Simulation summary

optPBE-vdW run on In2Rh4NbTa3 (#38) finished: formation energy from the elements = -0.38 eV per atom